DFT results

At the DFT-HSE06 level, Ca on Ga's site next to Fe on Ga's site in wurtzite GaN [P63mc] (charge -1, spin 5/2, about Cs symmetry, nucleus: Ga with 4 N at 1.95 to 1.96 Å, 3.16 Å from the atom with the most spin) shows a ⁶⁹Ga quadrupole coupling constant of 1.28 MHz, an EFG asymmetry parameter η of 0.07, a site spin magnetisation (Voronoi-cell integration) of 0.007 electrons, a local s-channel spin population (PAW-sphere projection) of 0.002 electrons, a net p-electron spin within the atom's projector augmented-wave sphere of 0.003 electrons and an integrated d spin density inside the atomic PAW sphere of 0.003 electrons.

According to r2SCAN on HSE06 geometries, the point defect Be_{Ga} in β-Ga2O3 [C2/m, No. 12] (charge 0, spin 1/2, on the Ga site with 4 O at a mean 1.84 Å, about Cs symmetry, nucleus: Ga with 4 O at 1.83 to 1.88 Å, 4.38 Å from the atom with the most spin) has a ⁶⁹Ga quadrupole coupling constant of 17.3 MHz and a site spin magnetisation (Voronoi-cell integration) of 0.000 electrons.